{"formula": "CsTaP₂O₈", "sg": "C2/m", "case": "oxygen-site fluorine (FO) (site 2 of 3), on 1 of 24 sublattice sites", "xc": "r2SCAN+rVV10", "net spin magnetization integrated over the cell [Bohr magnetons]": 1, "largest on-site spin moment [Bohr magnetons]": 0.203}